With transition-state theory on r²SCAN+rVV10, we obtain for the ligand transfer F* + AlCl2(CH3) → Cl* + AlFCl(CH3), which hands Cl to a top Hf atom (originally bonded to 6 F) on HfF4(100) surface (cell area 1.52 nm²) (remark: this method missed its lab check on barriers; the products lie above the transition state) a log10 of the first-order rate constant for the step from the initial state, in s⁻¹, at 150 °C of 11.1, a log10 of the first-order rate constant for the step from the initial state, in s⁻¹, at 250 °C of 11.2 and a log10 of the first-order rate constant for the step from the initial state, in s⁻¹, at 350 °C of 11.4.

Calculations on the reaction PCl2* → PCl* + Cl* (decomposition of an adsorbed fragment; the group's Cl moves to a surface Ge atom that is two bonds from its site, and its P atom bonds to a surface Ge atom that is bonded to its site) at neighbouring atoms of two dimers in one row (Ge-PCl2 and Ge-Cl) on otherwise bare Ge(001)-(2×1) (surface supercell of 2.56 nm²) with RPBE//r²SCAN+rVV10 (remark: not checked against measurements) yield a reaction energy ΔE of -0.32 eV.

Calculations on one impact of a neutral 50 eV Ar atom on bare m-HfO2(-111) surface (incidence angle 75° to the normal, impact parameters 1.67 Å (Hf, 0.9 Å below the top) and 1.94 Å (O, 0.4 Å below the top), 0 K, depth zero at the highest host atom, positive inward, negative outward) with r²SCAN molecular dynamics (remark: one trajectory, not a mean) yield a projectile depth after 25.9 fs of -2.14 Å, a projectile depth after 30.1 fs of -1.97 Å, a projectile depth after 55.3 fs of -1.05 Å, a projectile depth after 61.4 fs of -0.92 Å, a projectile depth after 77.2 fs of -1.16 Å and a projectile depth after 107.4 fs of -2.18 Å.

With HSEsol, we obtain for Hf on Al's site next to a vacancy of La in rhombohedral LaAlO3 (R-3c) (in its lowest form at each charge) (remark: rough, as the host's stress is far from linear; not checked against measurements) an Ω_rel for q = -2 with EF at the valence-band maximum of 13.7 Å³, a relaxation volume (charge state -2, electron reservoir at the CBM) of 17.3 Å³, a slope of defect formation energy vs. (001) biaxial tensile strain, charge state -2, Fermi level at VBM of -234 meV/%, a strain derivative of the defect formation energy for uniaxial stress along [100] (tensile strain positive), charge state -2, EF at the VBM, minimum over defect orientations of -95 meV/% and an upper limit over orientations of the formation energy vs. tensile strain slope, uniaxial stress along [100], charge -2, Fermi energy at the valence band edge of -10 meV/%.

With optB88-vdW//rev-vdW-DF2, we obtain for CH4* on Al/Cu-terminated η2-CuAl(001), Miller indices in the b < c < a setting (remark: the same calculation in rev-vdW-DF2 missed its lab check) an E_ads (negative if bound) of -0.17 eV.

With PBEsol on r²SCAN geometries, we obtain for an Be atom inserted into amorphous Ta50Si20N30 (inserted into the largest voids, then relaxed, average over sites) (remark: the same calculation in r2SCAN missed its lab check; a learned potential made the glass; single hops understate the barrier to diffusion) a lowest single-hop migration barrier of 0.93 eV and an E_sol at the saddle point of the easiest hop, referenced to bulk Be of 0.95 eV.

With RPBE on r²SCAN geometries, we obtain for Pt_i diffusion in ZrSi2 (zirconium disilicide) (No. 63) (unit cell chosen so that c < a < b) (remark: not checked against measurements) a migration energy in the (010) plane of 2.42 eV, an Em (3D), upper bound of 4.79 eV and a formation energy of the highest transition state for Pt migration, referenced to bulk Pt of 1.94 eV.

Calculations on the etch step *GaBr + HBr(g) → *GaBr-Br + H (on 1 As), where Br is shared with Ga (HBr splitting its H-Br bond; once the site has reacted with 1 HBr) on clean GaAs(110) surface (in-plane cell area of 1.35 nm²) with r²SCAN+rVV10 (remark: the molecule first splits at other atoms; the saddle covers only a later part of the step; so low a frequency is only rough) yield a lower bound for the imaginary wavenumber at the transition state of 83 cm⁻¹.

With r²SCAN+rVV10, we obtain for m-phase HfO2 (P21/c) containing scandium at 3.12% and phosphorus at 3.12% of all cations (zero external stress, random alloy modelled by one Hf30ScPO64 SQS) a ⟨Z*⟩ of Sc of 3.93 e, a ⟨Z*⟩ of Hf of 5.11 e, a ⟨Z*⟩ of P of 3.90 e and a ⟨Z*⟩ of O of -2.52 e.

With optB88-vdW//rev-vdW-DF2, we obtain for O3 adsorbed on the Ir(211) surface with 1.6 preadsorbed Cp ligands per nm² (A = 1.82 nm²) (remark: the same calculation in rev-vdW-DF2 missed its lab check on clean surfaces; includes a transfer of charge that depends on the cell, and is probably overstated; an adsorbed state may be short-lived; only a state on top of the layer, and a chemisorbed one may have been missed; it may split as it lands) an E_ads (negative if bound) of -0.89 eV.

Calculations on an O atom (neighbours Ga at 1.81 Å (which has 4 O), In at 2.01 Å (5 O), Zn at 2.48 Å (5 O)) in a-InGaZnO (In:Ga:Zn = 1:2:1) (sample 6, generated by quenching, no defect introduced) with r²SCAN ΔSCF (remark: not checked against measurements; a learned potential made the glass) yield a ΔEB(O 1s) with respect to the pristine-film O average of -0.61 eV.

Calculations on the reaction Cd* + 2 F* + 2 Zn(C2H5)2(g) → Cd vacancy + Cd(C2H5)2(g) + 2 ZnF(C2H5)(g) at a top Cd atom (originally bonded to 7 F) on CdF2(111) surface (cell area 1.50 nm²) with r²SCAN+rVV10 (remark: this method missed its lab check on which materials etch) yield an overall ΔE per removed atom of 3.86 eV.